crystal, symmetry, system, method, remark, result, measured
titanium monosilicide (TiSi), Pm-3m, -, HSE06, -, density of states N(E) averaged over approximately E_F ± 0.2 eV 0.956 states/eV per atom; mean Fermi speed 3.420 10⁵ m/s, -
Sr6N2BiAs, Fm-3m, -, PET-OMAD-S+D3(BJ) (machine-learned potential), -, softest optical mode frequency at q = 0 (negative if unstable) -39.63 1/cm, -
SnCuU, P6_3/mmc, +2% biaxial strain in the (0001) plane, CHGNet 0.3.0 (machine-learned potential), -, strain energy 1.589 meV atom⁻¹; ⟨σ_∥⟩ (tension positive) 1.097 GPa, -
TaCo3Al2, P4/mmm, -, PBEsol, without LO-TO splitting, highest-frequency Γ mode without LO–TO splitting 382 1/cm, -
Ni2Pt2Co3Ru, P-4m2, at 4 GPa, TM, -, net magnetization 0.9 μB/atom, -
Au2HgSiS3Se, Cm, -, BEEF-vdW, doubtful: it relaxed to a cell whose proportions differ from the given one's by over 8%, conduction-band effective mass 0.55 mₑ, -
AuCaSb, P6_3mc, +1.6% biaxial strain in the (10-10) plane, r²SCAN-L, "doubtful: the average over energy may be far from the value at the Fermi level itself, and can even change the other way", density of states N(E) averaged over approximately E_F ± 0.2 eV 0.041 states/eV per atom, -
TlIF6, R-3m, -, PBEsol, -, harmonic mean of the directional hole effective masses 4.330 mₑ, -
Ga5Mn3, Pmmm, -, MVS, -, net magnetization 1.3 μB/atom, -
Cu2TiIn3O6, C2/m, -, r2SCAN, -, mean distance d_avg of the 2 nearest atoms from the Cu site 1.864 angstrom, -
UPS, P4/nmm, -, r2SCAN, -, bulk modulus K 93 GPa, -
Ni5Fe, Cmmm, -, SevenNet-l3i5 (machine-learned potential), -, arithmetic mean of the Voigt and Reuss shear moduli 76.95 GPa; Hill-averaged Young's modulus 204.0 GPa; Poisson's ratio ν_H in the Hill approximation 0.325; polycrystalline longitudinal elastic wave velocity v_l 5.794 km/s; aggregate shear-wave velocity V_S 2.949 km/s; elastic Debye temperature θ_D 443.4 K, -
Kr, Fm-3m, +3% biaxial strain in the (111) plane, HSE06+D3, -, calculated min. direct gap 8.601 eV; harmonic mean of the directional hole effective masses 2.855 mₑ, "unstrained Kr (solid, Fm-3m): band gap = 11.7 eV"
InAlAu2Ti2, P-4m2, -, r2SCAN, -, calculated energy band gap 0.7 eV, -
Ga2In4P5As, P3m1, -, r2SCAN, -, ΔE_f -0.4 eV atom⁻¹, -
MnHf6As2, P-62m, -, mBEEF, doubtful, net magnetization 0.2 μB/atom, -